| Compound | Symmetry | System | Method | Remark | Result |
|---|---|---|---|---|---|
| InGaZnO4 | P2/m | Hf on In's site next to a vacancy of O, with its cations ordered, on the In site with 6 O neighbours at a mean 2.19 Å and the O site with 3 In + 1 Zn neighbours at a mean 2.12 Å, net spin 1 μB at charge +2 and 0 μB at charge +1, in a metastable form at charge +2 | HSE06 | one charge is never the lowest (negative U); the pair isn't bound at some charges; one vibration describes it poorly; such barriers missed their lab check, and real ones can be far lower | classical capture barrier from the configuration-coordinate curves (electron capture at charge +2) 0.01 eV; Marcus capture barrier (electron capture at charge +2) 0.02 eV; classical capture barrier from the configuration-coordinate curves (hole capture at charge +1) 0.25 eV; Marcus capture barrier (hole capture at charge +1) 0.26 eV |
| atomic H adsorbed on α-cristobalite SiO2(101) with 4.9 Si-CH3 per nm² | - | coverage 0.61 per nm² | r2SCAN+rVV10 | at best metastable, as a reacted form is lower in r2SCAN+rVV10 | shortest nonbonded distance from adsorbate H to surface Si 3.19 Å |